Calculated properties

Task: estimate the r²SCAN result for Yb2Zr2O5Se2 in I4/mmm.
Answer: 5d orbital population per Yb atom (occupied states) 1.4, DOS-weighted average of E − EF over occupied Yb 5d states -3.61 eV, 4f orbital population per Yb atom (occupied states) 13.4, DOS-weighted average of E − EF over occupied Yb 4f states -1.10 eV, 4d orbital population per Zr atom (occupied states) 1.8 and DOS-weighted average of E − EF over occupied Zr 4d states -5.00 eV

Q: What does r²SCAN give for TmAg2In in Fm-3m?
A: The second-order elastic constant C11 is 105 GPa, the second-order elastic constant C12 is 83.4 GPa and the second-order elastic constant C44 is 51.9 GPa.

Q: What does r²SCAN give for CaY2Mg2 in Cmcm (remark: metallic, and in good metals electrons carry most of the heat)?
A: The K/μ is 1.95, the longitudinal sound velocity is 4.51 km s⁻¹, the vt is 2.49 km s⁻¹, the average sound velocity is 2.78 km s⁻¹, the Debye temperature θD is 266 K and the minimum phonon thermal conductivity is 0.55 W/mK.

Q: What does r²SCAN give for Nb2NiPd in P4/mmm?
A: The 400–700 nm absorption cross section per volume of a sphere in water in the small-particle limit is 14 μm²/μm³ and the 700–1350 nm absorption cross section per volume of a sphere in water in the small-particle limit is 3.7 μm²/μm³.

Q: What does r2SCAN+rVV10 give for La6Ge2AsS3 in C2/m?
A: The DOS-weighted average of E − EF over occupied S 3p states is -4.11 eV.

Q: What does r²SCAN give for Ca2Pt4Al3Si in P-4m2 (remark: metallic, and in good metals electrons carry most of the heat)?
A: The K/μ is 3.66, the longitudinal sound velocity is 4.37 km s⁻¹, the vt is 1.95 km s⁻¹, the average sound velocity is 2.20 km s⁻¹, the Debye temperature θD is 249 K and the minimum phonon thermal conductivity is 0.67 W/mK.

Q: What does r2SCAN+U give for NaV(HPO4)2 in C2/c?
A: The density of states effective mass for electrons is 16 m₀, the NC (300 K) is 1.6e+21 cm^-3, the energy distance to the next-lowest conduction band with the same spin orientation is 0.00 eV, the effective mass of holes is 19 m₀, the valence-band density-of-states effective mass is 14 m₀ and the effective density of states in the valence band at 300 K is 1.3e+21 cm^-3.

Task: estimate the r²SCAN result for Y2RuGa in P4/mmm.
Answer: second-order elastic constant C11 161 GPa, second-order elastic constant C12 59.5 GPa, second-order elastic constant C13 64.8 GPa, second-order elastic constant C33 113 GPa, second-order elastic constant C44 48.0 GPa and second-order elastic constant C66 49.0 GPa

Q: What does r²SCAN give for CaRu2Ge2 in I4/mmm?
A: The heat of formation is -0.56 eV/atom.

Q: What does r²SCAN give for Au5Ge2Sb2 in C2/m?
A: The density of states at the Fermi level is 0.39 per eV per atom.

Q: What does r²SCAN give for Ag2SnF7 in C2/c?
A: The K/μ is 2.03, the longitudinal sound velocity is 3.72 km s⁻¹, the vt is 2.03 km s⁻¹, the average sound velocity is 2.26 km s⁻¹, the Debye temperature θD is 283 K and the minimum phonon thermal conductivity is 0.76 W/mK.

Q: What does r²SCAN give for Sc14ZrTi in Amm2?
A: The density of states at the Fermi level is 0.88 per eV per atom.

Q: What does r²SCAN give for LiScMo2O8 in P-3m1?
A: The volume per atom is 14.0 Å^3/atom.

Q: What does r²SCAN give for CsMgInF6 in Imma?
A: The me* is 0.64 m₀.

Task: estimate the r²SCAN result for Zr3PtN in Cmcm.
Answer: unscreened Drude plasma energy 3.46 eV, unscreened plasma energy (minimum over polarisation directions) 3.13 eV, lowest-energy plasmon 14.00 eV, localised surface plasmon Q factor (−ε1/ε2) for 633 nm light 0.01, opaque-surface solar absorptance α_sol 45 % and visible transmittance T_vis at a film thickness of 10 nm 25 %

Q: What does r2SCAN shifted to the HSE06 gap + spin-orbit coupling give for Na2U2SiO8F2 in I41/amd?
A: The photon energy hν at the 1 per micron onset of direct absorption is 3.86 eV, the calculated absorption onset energy minus bandgap is 0.04 eV, the photon energy hν at the 10 per micron onset of direct absorption is 4.50 eV, the absorption coefficient at 589 nm from direct transitions is 0.00 per μm and the ideal solar cell efficiency for a 0.5 μm thick absorber with direct absorption only is 0.2 %.

Task: estimate the r2SCAN+rVV10 result for K4AuBr3 in Cmmm.
Answer: rigidity modulus 8.5 GPa, modulus of elasticity 21.8 GPa, negative ratio of transverse to axial strain 0.29, density 3.50 g/cm3, hydrostatic bulk modulus 16.9 GPa and universal elastic anisotropy (AU) 3.2

Task: estimate the r²SCAN result for TaNb6Mo in Cmmm.
Answer: heat of formation -0.03 eV/atom

Task: estimate the r²SCAN result for Mg3In2Sn in Cmmm.
Answer: density of states at the Fermi level 0.36 per eV per atom

Task: estimate the r2SCAN+rVV10 result for NpSn2Cl8 in C2/m.
Answer: 3p orbital population per Cl atom (occupied states) 5.3 and occupied Cl 3p band center relative to the valence band maximum -2.51 eV

Task: estimate the r2SCAN+rVV10 result for Sn5PSe4 in I4/mmm.
Answer: calculated band gap 0.00 eV

Task: estimate the r2SCAN+rVV10 result for RbTl4I5 in Immm.
Answer: E_above_hull 20 meV atom⁻¹, atomization energy per atom 2.65 eV/atom, density 5.90 g/cm3 and formation enthalpy with spin-orbit coupling -0.831 eV/atom

Q: What does r²SCAN give for Sr2GaSn6 in Amm2?
A: The main component Vzz of the EFG tensor at Ga is -2.20 ×10²¹ V/m², the electric field gradient asymmetry η at the gallium nucleus is 0.99, the unsigned quadrupole coupling constant (QCC) of Ga is 9.10 MHz and the highest zero-field quadrupole resonance frequency of the Ga nuclei is 5.24 MHz.

Q: What does r²SCAN give for Hg2TaBr5 in I4mm?
A: The r2SCAN-calculated gap in the absence of spin-orbit effects is 0.06 eV.